Crystal  Space group  Functional  Result
Sr3ScZr2As6  C2/m  r²SCAN+rVV10  average QTAIM charge of Sr 1.39 e; average QTAIM charge of Sc 1.68 e; average QTAIM charge of Zr 1.83 e; average QTAIM charge of As -1.59 e
B6Hf2Ni21  Fm-3m  r2SCAN meta-GGA  average QTAIM charge of Hf 1.70 e; average QTAIM charge of Ni -0.08 e; average QTAIM charge of B -0.29 e
BrCl2Fe  Imma  r²SCAN+U+rVV10  average QTAIM charge of Fe 1.57 e; average QTAIM charge of Br -0.40 e; average QTAIM charge of Cl -0.58 e
holmium(III) sulfide  Pnma  r2SCAN meta-GGA  average QTAIM charge of Ho 1.96 e; average QTAIM charge of S -1.30 e
Li3ReH8  I-42m  r2SCAN meta-GGA  average QTAIM charge of Li 0.90 e; average QTAIM charge of Re 0.96 e; average QTAIM charge of H -0.46 e
Ba2LaGaSe5  P-1  r²SCAN+rVV10  average QTAIM charge of Ba 1.48 e; average QTAIM charge of La 1.84 e; average QTAIM charge of Ga 1.00 e; average QTAIM charge of Se -1.16 e
HfPd2Au4  C2/m  r2SCAN meta-GGA  average QTAIM charge of Hf 1.94 e; average QTAIM charge of Pd -0.22 e; average QTAIM charge of Au -0.38 e
Y2AgAl8  P4/mmm  r2SCAN meta-GGA  average QTAIM charge of Y 1.27 e; average QTAIM charge of Ag -2.75 e; average QTAIM charge of Al 0.03 e
Cs2Sb  Pnma  r²SCAN+rVV10  average QTAIM charge of Cs 0.65 e; average QTAIM charge of Sb -1.30 e
Cs3La2NpS6  C2/m  r²SCAN+rVV10  average QTAIM charge of Cs 0.79 e; average QTAIM charge of La 1.92 e; average QTAIM charge of Np 1.91 e; average QTAIM charge of S -1.35 e
CaLaPtSr2  P4/mmm  r2SCAN meta-GGA  average QTAIM charge of Sr 1.16 e; average QTAIM charge of Ca -0.47 e; average QTAIM charge of La 0.55 e; average QTAIM charge of Pt -2.39 e
Au6Pd3Pt  P21/m  r2SCAN meta-GGA  average QTAIM charge of Pd 0.08 e; average QTAIM charge of Pt -0.08 e; average QTAIM charge of Au -0.03 e
MoTe6W2  P3m1  r²SCAN+rVV10  average QTAIM charge of W 0.73 e; average QTAIM charge of Mo 0.68 e; average QTAIM charge of Te -0.36 e
AsBaFe2N2  P21/m  r2SCAN meta-GGA  average QTAIM charge of Ba 1.52 e; average QTAIM charge of Fe 0.82 e; average QTAIM charge of As -0.72 e; average QTAIM charge of N -1.21 e
C13H20O2  Cc  r²SCAN+rVV10  average QTAIM charge of C 0.10 e; average QTAIM charge of H 0.05 e; average QTAIM charge of O -1.14 e
gamma-iron disilicide  -  r2SCAN meta-GGA  average QTAIM charge of Fe -0.78 e; average QTAIM charge of Si 0.39 e